Simulation summary

We ran r2SCAN on tetragonal Mn$_2$PtPdNi$_2$ [P4/mmm] and found that its D(E) averaged from about 0.2 eV below to about 0.2 eV above E$_F$ is 0.556 states/eV per atom, its electron spin polarization in an energy window around E$_F$ is -44.73 %, its VRH shear modulus G is 70.57 GPa, its E$_{VRH}$ is 185.9 GPa, its elastic constant C$_{11}$ is 284.1 GPa and its elastic constant C$_{12}$ is 79.09 GPa.